First-principles data

* aluminium nitride (AlN), Sc–Hf defect pair (Sc<sub>Al</sub>–Hf<sub>Al</sub>), charge 0, spin 1/2, about C1 symmetry, nucleus: N with 3 Al at 1.87 to 1.90 Å and 1 Hf at 2.09 Å, 4.88 Å from the atom with the most spin: r2SCAN on HSE06 geometries ¹⁴N quadrupole coupling constant e²qQ/h -0.90 MHz, local spin population from Voronoi analysis 0.032 electrons
* tantalum(IV) carbide (TaC) (Fm-3m, cubic), unsupported 0.22-nm-thick nanosheet with (100) faces, made, 1 atomic layer: PBEsol on rescaled r2SCAN geometries largest local magnetic moment on any atom 0.58 μB, minimum local magnetic moment (negative if antiparallel to the largest) -0.05 μB, sum of local magnetic moments per 2-atom cell 0.53 μB
* 1T-hafnium(IV) sulfide, substitutional Er impurity at the Hf site (Er<sub>Hf</sub>): hybrid DFT (HSE06) (remark: not checked against measurements) max. stable charge state q 0.00 e, lower limit of the stable charge states -1 e
* amorphous GaZnO_x (Ga/Zn = 1/1), Zn atom (bonded to 4 O; 2.62 Å from the defect) at interstitial H (charge +1; as a hydroxyl; nearest metals Zn at 2.4 Å, Zn at 2.4 Å, Zn at 2.6 Å, Ga at 2.7 Å and Zn at 2.7 Å): DFT (r2SCAN) (remark: not checked against measurements; a learned potential made the glass; includes a lasting rearrangement of the glass; without the cell's charged background, about 0.2 eV higher per unit of positive charge; with the core hole its sign may differ) initial-state Zn 1s core-level binding energy shift relative to the Zn average in the defect-free film -0.49 eV, initial-state chemical shift of the Zn 1s XPS binding energy from the same atom's defect-free value -0.12 eV
* low-cristobalite SiO<sub>2</sub>(101) (single-silanol coverage: 4.9 nm⁻²), band of the Mo-O stretch of O bonded to Mo (one mode per cell) at the reacting site before the step O-MoOCl3* + H → O-MoOCl2* + HCl (earlier: MoOCl4 binds at O-H and loses Cl as HCl), 1.6 nm² cell: DFT (PBEsol) (remark: not checked against measurements; rough, from few k-points) absolute IR intensity A per cell (E ∥ surface, both directions summed) 80 km/mol
* monoclinic zirconium(IV) oxide, substitutional Cu impurity at the Zr site (Cu<sub>Zr</sub>), net spin 1 μB at charge -2 and 0 μB at charge -3: HISS ΔQ (-2/-3) 2.37 amu^½ Å, largest shift in atomic position between the relaxed -2 and -3 charge states 0.28 Å
* a CuInP2S6-type monolayer of AgSbP2Se6, relaxed from a polar start, dipole pointing down: DFT (r2SCAN) (remark: not checked against measurements; it has no polar well) VBM relative to the vacuum level above -5.644 eV, CBM energy referenced to the top-surface vacuum level -4.018 eV
* hexagonal lanthanum sesquioxide, Y–Si defect pair (Y<sub>La</sub>–Si<sub>La</sub>), charge 0, spin 1/2, about Cs symmetry, nucleus: La with 7 O at 2.35 to 2.75 Å, 6.64 Å from the atom with the most spin, mean of 2 alike: hybrid DFT (HSE06) (remark: this charge is never the stable one; the isotropic part lacks core polarization) eigenvalue of the ¹³⁹La hyperfine interaction tensor with the smallest absolute value 13.1 MHz, lanthanum-139 principal hyperfine constant A<sub>2</sub> (second largest in magnitude) 13.5 MHz, largest-magnitude principal value of the ¹³⁹La hyperfine tensor 14.0 MHz
* Σ3 (111)[1-10] symmetric tilt grain boundary in CsCl-type IrAl with interstitial O, one solute atom per 0.62 nm²: RPBE (remark: not checked against measurements; the fracture surfaces are metastable) solute-induced change in the work of separation per solute atom in the Rice-Wang model, solute staying where cleavage leaves it (negative = embrittling) -0.82 eV
* the reactant complex of the gas-phase abstraction HfI4 + GeH3 → HfI3 + GeH3I, doublet: PW6B95-D3(BJ)//ωB97X-D3(BJ) (remark: not checked against measurements; strong spin-orbit coupling is left out) H<sub>rel</sub> (298 K, separated reactants as zero) -42.7 kJ/mol
* unsaturated bond on a Ga atom bonded to three N atoms, close to the interface of SiO<sub>2</sub> on the polar faces of Al<sub>0.25</sub>Ga<sub>0.75</sub>N, 0.6 Å into the Al0.25Ga0.75N from interface 1, the metal face, (0001), of Al0.25Ga0.75N against SiO2, total charge 0, reaction: among the atoms of Ga-H + H′2, a step that breaks Ga-H and H-H and forms Ga-O and H-H: r2SCAN+rVV10 (remark: one path at one site in one model; a more direct path may be much lower; the H2 is bound to the site; not checked against measurements) E<sub>a</sub> (forward) 0.60 eV
* clean TiN(100) surface, surface N atom (bonded to 5 Ti, and to Ga of the adsorbate; level with the adsorbate-free surface's top heavy atom) beside the adsorbed product of the step GaEt3 → GaEt2* + Et*, coverage 0.86 per nm²: r2SCAN on r2SCAN+rVV10 geometries (remark: the product may have lower forms) ground-state partial charge on N from Bader analysis -1.76 e, Bader charge on N in the core-hole state, including the charge of the hole -1.48 e
* Ia-3 phase of In<sub>2</sub>O<sub>3</sub> in which cerium substitutes for 6.25% of the indium atoms (1.9×10²¹ dopants per cm³), periodic array of neutral dopants, site beside 6 O, at the undoped r2SCAN lattice, site symmetry 2: DFT (r2SCAN) (remark: not checked against measurements; another form is close in energy, and other methods may prefer it) average distance from Ce to its nearest neighbors 2.302 Å, shortest nearest-neighbour bond length at the cerium atom 2.232 Å, maximum nearest-neighbour distance of Ce 2.359 Å, Ce displacement from the substitutional site 0.02 Å, magnetic moment per dopant atom 0.67 μB, mean radius R<sub>1</sub> of the replaced atom's first coordination shell in the dopant-free host 2.189 Å
* aqueous Cd–S oxidation reaction between Br<sub>2</sub> and the Cd(OH)(H<sub>2</sub>O)<sub>2</sub>–SH molecular cluster model of CdS, 3 further explicit waters, etchant at 1 mol/L, multistep oxidation: ωB97M-V/C-PCM//B3LYP-D4 (remark: this method missed its lab check; no saddle was found, so a constrained structure stands in for it; includes the metal's uptake of water; the metal may hold too few waters) Gibbs free energy change at 25 °C from the separated reactants to transition state 1 (S-Br bond-forming step) -6.7 kJ/mol
* slab model of the monoclinic HfO<sub>2</sub> (111) surface (P21/c, free-standing, 5 cation layers), with 3 HCl taken up on each face per 49 Å² cell: PBEsol on r2SCAN+rVV10 geometries (remark: not checked against measurements; sensitive to the arrangement of H) abs(E<sub>vac</sub>(top face) − E<sub>vac</sub>(bottom face)) 0.00 eV
* amorphous In-Ga-Zn-O (In:Ga:Zn = 10:1:1), O atom (bonded to 2 In and 1 Ga; 2.86 Å from the defect) at an O vacancy (charge +2; the missing O was bonded to 3 In and 1 Ga; nearest metals Ga at 2.2 Å, In at 2.3 Å, In at 2.8 Å and Ga at 3.9 Å): DFT (r2SCAN) (remark: such values missed their lab check; a learned potential made the glass; includes a lasting rearrangement of the glass) ¹⁷O NMR quadrupolar coupling parameter C_Q 3.10 MHz, EFG asymmetry parameter η 0.40
* aqueous-phase reaction of H<sub>2</sub>O<sub>2</sub> with the hafnium silicate model cluster HfF<sub>3</sub>–OSi(OH)<sub>3</sub> that breaks the Hf–O bond but preserves the O–O bond, 3 further explicit waters, etchant at 1 mol/L, a path on which the metal first binds the new group: LC-ωPBE-D3(BJ)/SMD//B3LYP-D4 (remark: this method missed its lab check; the change with temperature is unreliable; B3LYP-D4 and ωB97M-V disagree, so the saddle may be misplaced; the metal has fewer neighbors than in many solids, so may react far more easily than its film; the metal may hold too few waters; ωB97M-V's barriers on metals are below measured ones; forms with a further bridge, which can be much lower, were left out) common logarithm of the transition-state theory (TST) rate per bond per second in 1 molar etchant at 80 °C 6.0
* the reaction N2H4* → 2 NH2* on Mo(321) precovered with 2.7 CH2CHCH2 per nm², 1.11 nm² cell: harmonic transition-state theory on rev-vdW-DF2 (remark: this method missed its lab check on clean surfaces' barriers; any barrier to entering the layer is left out) common logarithm of the reaction probability per surface collision from the gas phase at 300 °C, layer blocking not included 0.0
* AlH(CH<sub>3</sub>)<sub>2</sub>Cl* + NiCl* → Al(CH<sub>3</sub>)<sub>2</sub>Cl* + NiHCl* on NiAl(100) (Al termination): RPBE//rev-vdW-DF2 (remark: a bond is so stretched that an adsorbate may be little more than its pieces; further bonds break past the saddle) barrier height from the separately adsorbed reactants 0.68 eV
* elemental silicon (Si) (P6<sub>3</sub>/mmc, hexagonal), mode I cleavage on (0001), hexagonal-diamond structure, cut between atomic planes 2.37 Å apart: HSE06 on r2SCAN geometries (remark: not checked against measurements; may depend on the slab's thickness) relaxed work of separation W<sub>sep</sub> in the 1×1 surface cell (both surfaces combined) 3.28 J/m2
* amorphous In-Ga-Zn oxide (In:Ga:Zn = 1:2:1), Ga atom (bonded to 5 O; 3.66 Å from the defect) at an O vacancy (charge +2; the missing O was bonded to 2 In, 1 Ga and 1 Zn; nearest metals In at 2.3 Å, In at 2.5 Å, Ga at 2.5 Å, Zn at 2.5 Å and In at 3.3 Å): DFT (r2SCAN) (remark: not checked against measurements; a learned potential made the glass; without the cell's charged background, about 0.2 eV higher per unit of positive charge; with the core hole its sign may differ) initial-state Ga 1s core-level binding energy shift relative to the Ga average in the defect-free film 0.11 eV, initial-state chemical shift of the Ga 1s XPS binding energy from the same atom's defect-free value 0.24 eV
* monoclinic gallium sesquioxide, substitutional Pd impurity at the Ga site (Pd<sub>Ga</sub>), charge 0, spin 1/2, on the Ga site with 6 O at a mean 2.00 Å, about C1 symmetry, nucleus: Ga with 6 O at 1.89 to 2.10 Å, 3.08 Å from the atom with the most spin: hybrid DFT (HSE06) (remark: the isotropic part lacks core polarization) smallest-magnitude principal value of the ⁶⁹Ga hyperfine tensor -22.1 MHz, gallium-69 hyperfine parameter along the principal axis of second-strongest coupling -23.4 MHz, ⁶⁹Ga principal hyperfine coupling constant (largest in magnitude) -24.3 MHz
* carborundum (SiC) (P6<sub>3</sub>mc, hexagonal), B_i at the 30° C-core Shockley partial in the basal plane, 4H polytype, Burgers vector 1/3⟨1-100⟩, line along ⟨11-20⟩, glide plane (0001), core structure: glide set, with its core atoms paired along the line, one defect per 12.3 Å of line: DFT (r2SCAN) d<sub>NN</sub>(B) at the dislocation core, q = +1 1.42 Å, net atomic charge of B at the dislocation core from Löwdin population analysis, charge state +1 0.29 e, separation between the most favourable binding site and the centre of the dislocation core in charge state +1 0.5 Å, Voronoi excess volume, before segregation, of its most favourable core site at charge +1 -1.6 %
* the reaction Rh(acac)(CO)2(g) → Rh(s) + CH2C(OH)CHCO(g) + 1/2 C2H2(g) + 2 CO(g) + H2(g), acac: acetylacetonate: optB88-vdW//rev-vdW-DF2 (remark: this method missed its lab check, putting depositions too far uphill) ZPE-uncorrected reaction energy (electronic energies only) 5.03 eV, reaction Gibbs energy at 200 °C with all gaseous species at partial pressures of 1 bar 2.15 eV, reaction Gibbs energy at 300 °C with all gaseous species at partial pressures of 1 bar 1.63 eV, reaction Gibbs energy at 400 °C with all gaseous species at partial pressures of 1 bar 1.12 eV